{"compound": "Cd2Al4Se5S3", "space_group": "Cm", "method": "PBE+D3(BJ)", "remark": "doubtful: it includes the strain energy of another functional's geometry", "energy of mixing from CdAl2S4 and CdAl2Se4 in the I41/amd structure [meV/atom]": 12.69}